At the r2SCAN level, SnIr2LaSb (No. 129) shows an interband ε2 (0.5 eV) of 32, an interband ε2 (0.75 eV) of 44, an interband ε2 (1 eV) of 30, an interband ε2 (1.25 eV) of 29, an interband ε2 (1.5 eV) of 18 and an interband ε2 (2 eV) of 15.
According to r2SCAN, RhRu2YB (No. 123) has an interband ε2 (3 eV) of 24 and an interband ε2 (5 eV) of 12.
At the r2SCAN level, NiAs-type IrSn (P63/mmc) shows an interband ε2 (0.5 eV) of 8.5, an interband ε2 (0.75 eV) of 13, an interband ε2 (1 eV) of 16, an interband ε2 (1.25 eV) of 18, an interband ε2 (1.5 eV) of 26 and an interband ε2 (2 eV) of 16.
According to r2SCAN, MoTi2Si (No. 123) has an interband ε2 (3 eV) of 25 and an interband ε2 (5 eV) of 14.
According to r2SCAN, Mo2YSi2C (No. 123) has an interband ε2 (3 eV) of 16 and an interband ε2 (5 eV) of 10.
According to r2SCAN, LuRe2 (P63/mmc) has an interband ε2 (3 eV) of 16 and an interband ε2 (5 eV) of 10.
At the r2SCAN level, InPd2S3 (No. 164) shows an interband ε2 (3 eV) of 13 and an interband ε2 (5 eV) of 6.6.
At the r2SCAN level, Zn6PtMg2 (No. 164) shows an interband ε2 (0.5 eV) of 141, an interband ε2 (0.75 eV) of 88, an interband ε2 (1 eV) of 58, an interband ε2 (1.25 eV) of 38, an interband ε2 (1.5 eV) of 25 and an interband ε2 (2 eV) of 16.
At the r2SCAN level, Sn2PtRhSr (No. 129) shows an interband ε2 (0.5 eV) of 41, an interband ε2 (0.75 eV) of 48, an interband ε2 (1 eV) of 39, an interband ε2 (1.25 eV) of 34, an interband ε2 (1.5 eV) of 27 and an interband ε2 (2 eV) of 15.
According to r2SCAN, Ga2Ni3La (No. 191) has an interband ε2 (0.5 eV) of 43, an interband ε2 (0.75 eV) of 30, an interband ε2 (1 eV) of 37, an interband ε2 (1.25 eV) of 23, an interband ε2 (1.5 eV) of 20 and an interband ε2 (2 eV) of 12.
According to r2SCAN, YbRu2Ge2 (I4/mmm) has an interband ε2 (0.5 eV) of 57, an interband ε2 (0.75 eV) of 33, an interband ε2 (1 eV) of 22, an interband ε2 (1.25 eV) of 16, an interband ε2 (1.5 eV) of 14 and an interband ε2 (2 eV) of 15.
According to r2SCAN, RuSc4Te (No. 11) has an interband ε2 (0.5 eV) of 60, an interband ε2 (0.75 eV) of 40, an interband ε2 (1 eV) of 30, an interband ε2 (1.25 eV) of 24, an interband ε2 (1.5 eV) of 20 and an interband ε2 (2 eV) of 16.